According to r2SCAN-D4//ωB97X-D3(BJ), the gas-phase dissociative electron attachment e⁻ + Fe(C2H4)(CO)4 → Fe(C2H4)(CO)3⁻ + CO (remark: not checked against measurements; the double hybrid and the other functionals disagree) has an E_th (thermochemical, 0 K) of -0.58 eV.
According to CCSD(T)//ωB97X-D3(BJ), the gas-phase dissociative electron attachment e⁻ + 1-C6H12 → CH2CHCH2CH2 + C2H5⁻ (parent molecule: 1-hexene) (remark: not checked against measurements) has an E_th (thermochemical, 0 K) of 3.97 eV.
According to PBE0-D3(BJ)//ωB97X-D3(BJ), the gas-phase ion-pair formation e⁻ + Ru(OAc) → Ru⁺ + OAc⁻ + e⁻ (remark: not checked against measurements; an atom's spin-orbit lowering may be too small) has an E_th (thermochemical, 0 K) of 7.71 eV.
According to B2GP-PLYP-D3(BJ)//ωB97X-D3(BJ), the gas-phase dissociative electron attachment e⁻ + SnCl3(OAc) → SnCl2(OAc) + Cl⁻ (remark: not checked against measurements) has an E_th (thermochemical, 0 K) of -0.04 eV.
At the CCSD(T)//ωB97X-D3(BJ) level, the gas-phase dissociative ionization e⁻ + BMe2F → BMe2 + F⁺ + 2 e⁻ (remark: not checked against measurements) shows an E_th (thermochemical, 0 K) of 24.63 eV.
At the ωB97M-V//ωB97X-D3(BJ) level, the gas-phase dissociative electron attachment e⁻ + ScCl2(NEtMe) → ScCl(NEtMe) + Cl⁻ (remark: not checked against measurements) shows an E_th (thermochemical, 0 K) of 1.73 eV.
According to B2GP-PLYP-D3(BJ)//ωB97X-D3(BJ), the gas-phase dissociative electron attachment e⁻ + TeH(OEt) → Te(OEt) + H⁻ (remark: not checked against measurements) has an E_th (thermochemical, 0 K) of 2.02 eV.
According to CCSD(T)//ωB97X-D3(BJ), the gas-phase ion-pair formation e⁻ + CH2Br → CHBr⁺ + H⁻ + e⁻ (remark: not checked against measurements) has an E_th (thermochemical, 0 K) of 12.57 eV.
At the B2GP-PLYP-D3(BJ)//ωB97X-D3(BJ) level, the gas-phase dissociative electron attachment e⁻ + dmap → (CH3)2NCH2CHCH3⁻ + O (parent molecule: 1-dimethylamino-2-propoxyl radical) (remark: not checked against measurements) shows an E_th (thermochemical, 0 K) of 3.83 eV.
According to B2GP-PLYP-D3(BJ)//ωB97X-D3(BJ), the gas-phase dissociative electron attachment e⁻ + SiFBr2 → SiFBr + Br⁻ (remark: not checked against measurements) has an E_th (thermochemical, 0 K) of -1.14 eV.
According to ωB97M-V//ωB97X-D3(BJ), the gas-phase dissociative electron attachment e⁻ + GeOI2 → GeOI⁻ + I (remark: not checked against measurements) has an E_th (thermochemical, 0 K) of -1.68 eV.
According to ωB97M-V//ωB97X-D3(BJ), the gas-phase dissociative ionization e⁻ + Ir(EtCp)(C2H4) → Ir(C2H4)⁺ + EtCp + 2 e⁻ (remark: not checked against measurements) has an E_th (thermochemical, 0 K) of 11.39 eV.
At the B2GP-PLYP-D3(BJ)//ωB97X-D3(BJ) level, dissociative electron attachment to gas-phase ScFCl2 yielding F⁻ and ScCl2 (remark: not checked against measurements) shows an E_th (thermochemical, 0 K) of 3.53 eV.
According to PBE0-D3(BJ)//ωB97X-D3(BJ), the gas-phase dissociative electron attachment e⁻ + Zr(iPr)(OMe)3 → Zr(iPr)(OMe)2 + OCH3⁻ (remark: not checked against measurements) has an E_th (thermochemical, 0 K) of 3.48 eV.
At the r2SCAN-D4//ωB97X-D3(BJ) level, the gas-phase dissociative ionization e⁻ + Mo(NtBu)2Cl2 → Mo(NtBu)Cl2⁺ + NtBu + 2 e⁻ (remark: not checked against measurements; the double hybrid and the other functionals disagree) shows an E_th (thermochemical, 0 K) of 12.10 eV.
According to PBE0-D3(BJ)//ωB97X-D3(BJ), the gas-phase dissociative ionization e⁻ + V(OiPr) → V⁺ + OiPr + 2 e⁻ (remark: not checked against measurements) has an E_th (thermochemical, 0 K) of 10.57 eV.